Formula & Case & Theory & Remark & Result \\
\hline
gaseous MoOClI & name: chloroiodooxomolybdenum & ωB97M-V//ωB97X-D3(BJ) & - & energy of the relaxed anion relative to the anion at the neutral geometry -0.12 eV \\
the reaction cyclo[CH(SiI)CHCHCHCH]* → cyclo[CH(Si)CHCHCHCH]* + I* on Si-terminated IrSi(011) (axes b < a < c) & - & optB88-vdW//rev-vdW-DF2 & not checked against measurements & surface reaction energy ΔE, each adsorbate in its own cell 0.01 eV \\